{"compound": "Th2AsN2", "space_group": "I4/mmm", "system": "2 GPa", "method": "r2SCAN", "density of states within about 0.2 eV of the Fermi energy [states/eV per atom]": 0.588}
{"compound": "SiGe", "space_group": "P63/mmc", "method": "PW91", "density of states within about 0.2 eV of the Fermi energy [states/eV per atom]": 0.374, "E − E(P3m1) [meV per atom]": 344.3}
{"compound": "fcc Fe", "space_group": "Fm-3m", "experimental value": "ordered moment = 0.7 μB (γ (fcc), for Fe, approximate, metastable γ-Fe at low temperature)", "method": "PBE", "remark": "not the ground state", "density of states within about 0.2 eV of the Fermi energy [states/eV per atom]": 1.569, "Fermi velocity averaged over the Fermi surface [10⁵ m/s]": 3.672, "spin polarization P close to the Fermi level [%]": 16.33, "highest spin moment of any atom [μ_B]": 1.075}
{"compound": "GeTeSe4", "space_group": "Cmmm", "system": "1.5 GPa", "method": "PBEsol", "density of states within about 0.2 eV of the Fermi energy [states/eV per atom]": 0.588}
{"compound": "CrW3C2N2", "space_group": "Fmm2", "system": "-2.4% biaxial strain in the (001) plane", "method": "WC", "density of states within about 0.2 eV of the Fermi energy [states/eV per atom]": 0.360}
{"compound": "PtNiGe2", "space_group": "P21/m", "system": "(001)-plane biaxial strain: +1.5%", "method": "optB88-vdW", "density of states within about 0.2 eV of the Fermi energy [states/eV per atom]": 0.371, "ΔE vs. the undeformed cell [meV per atom]": 4.231, "average in-plane stress (tensile positive) [GPa]": 2.916}
{"compound": "RhNiAl2", "space_group": "P4/mmm", "system": "3 GPa", "method": "RPBE", "density of states within about 0.2 eV of the Fermi energy [states/eV per atom]": 0.429, "Fermi velocity averaged over the Fermi surface [10⁵ m/s]": 4.691}
{"compound": "ordered CdS0.5Se0.5", "space_group": "R-3m", "method": "PW91", "remark": "doubtful", "density of states within about 0.2 eV of the Fermi energy [states/eV per atom]": 0.107}
{"compound": "Mn3IrN", "space_group": "Pm-3m", "method": "PBEsol", "remark": "doubtful", "density of states within about 0.2 eV of the Fermi energy [states/eV per atom]": 1.262}
{"compound": "LiIrF6", "space_group": "R-3", "method": "PBE", "density of states within about 0.2 eV of the Fermi energy [states/eV per atom]": 0.794, "spin polarization P close to the Fermi level [%]": -100, "highest spin moment of any atom [μ_B]": 0.879}
{"compound": "WVN2", "space_group": "P63/mmc", "system": "uniaxial [11-20] strain of +3.6%", "method": "LAK", "density of states within about 0.2 eV of the Fermi energy [states/eV per atom]": 0.273}
{"compound": "NbSeTe", "space_group": "P63mc", "method": "PBE+D3(BJ)", "density of states within about 0.2 eV of the Fermi energy [states/eV per atom]": 1.003, "polycrystalline shear modulus in the Voigt-Reuss-Hill approximation [GPa]": 22.84, "aggregate Young's modulus Y (VRH) [GPa]": 58.71, "elastic constant C11 [GPa]": 119.7, "elastic constant C12 [GPa]": 39.22, "elastic constant C13 [GPa]": 9.35}
{"compound": "NaTl", "space_group": "Fd-3m", "method": "PBE", "density of states within about 0.2 eV of the Fermi energy [states/eV per atom]": 0.411, "Fermi velocity averaged over the Fermi surface [10⁵ m/s]": 6.686, "directionally averaged bare plasma frequency [eV]": 3.969, "ρ0λ averaged over transport directions [10⁻¹⁶ Ω m²]": 21.66}
{"compound": "PtIr3GeSi3", "space_group": "Pm", "method": "LDA", "density of states within about 0.2 eV of the Fermi energy [states/eV per atom]": 0.242}
{"compound": "cubic perovskite BaIrO3", "method": "r2SCAN", "density of states within about 0.2 eV of the Fermi energy [states/eV per atom]": 0.659, "spin polarization P close to the Fermi level [%]": -56.61}
{"compound": "LuNi5", "space_group": "P6/mmm", "system": "[0001], [11-20] shear strain component = +2.25%", "method": "PBE", "density of states within about 0.2 eV of the Fermi energy [states/eV per atom]": 1.023, "spin polarization P close to the Fermi level [%]": -33.05, "highest spin moment of any atom [μ_B]": 0.371, "ΔE vs. the undeformed cell [meV per atom]": 1.501, "shearing stress [GPa]": 1.597}
{"compound": "NbMo2Se4", "space_group": "C2/m", "system": "uniaxial [001] strain of +2%", "method": "PBEsol", "density of states within about 0.2 eV of the Fermi energy [states/eV per atom]": 0.541, "ΔE vs. the undeformed cell [meV per atom]": 2.735, "σ_uniaxial (tensile > 0) [GPa]": 2.658}
{"compound": "V3Fe3Sn2", "space_group": "P-6m2", "system": "+4.5% [0001] uniaxial strain, lateral dimensions fixed", "method": "PBE", "density of states within about 0.2 eV of the Fermi energy [states/eV per atom]": 0.819, "spin polarization P close to the Fermi level [%]": 10.50, "highest spin moment of any atom [μ_B]": 2.203, "ΔE vs. the undeformed cell [meV per atom]": 18.12, "σ_uniaxial (tensile > 0) [GPa]": 8.794}
{"compound": "ordered NbAs0.5P0.5", "space_group": "Imm2", "method": "PBE", "remark": "doubtful", "density of states within about 0.2 eV of the Fermi energy [states/eV per atom]": 0.183}
{"compound": "In", "space_group": "Pm-3m", "method": "LDA", "density of states within about 0.2 eV of the Fermi energy [states/eV per atom]": 0.513}
{"compound": "Eu3STe2", "space_group": "P-3m1", "method": "PBE", "remark": "doubtful", "density of states within about 0.2 eV of the Fermi energy [states/eV per atom]": 0.568, "spin polarization P close to the Fermi level [%]": 87.66}
{"compound": "ordered Zr0.5Ti0.5Si2", "space_group": "F222", "system": "+2.4% equibiaxial strain in (001), other strain components zero", "method": "PBE", "density of states within about 0.2 eV of the Fermi energy [states/eV per atom]": 0.377, "average in-plane stress (tensile positive) [GPa]": 6.561}
{"compound": "HfWMo2N4", "space_group": "P3m1", "system": "10 GPa", "method": "optB88-vdW", "density of states within about 0.2 eV of the Fermi energy [states/eV per atom]": 0.353}
{"compound": "V2CO", "space_group": "P-6m2", "method": "PBE", "density of states within about 0.2 eV of the Fermi energy [states/eV per atom]": 0.412, "Fermi velocity averaged over the Fermi surface [10⁵ m/s]": 2.539}